LDA on r²SCAN+rVV10 geometries run on a free-standing (0001) film of 6 cation layers cut from hexagonal (P-3m1) La2O3, indexed on a 3.9 × 3.9 × 6.1 Å cell, 2×2 cell, bare, doped with 2 Sr for La and 1 O vacancy per 53 Å² cell, dopants in the second cation layer (remark: the same calculation in r2SCAN+rVV10 missed its lab check) finished: segregation energy from the film's middle (negative if favorable) = 0.004 eV per Sr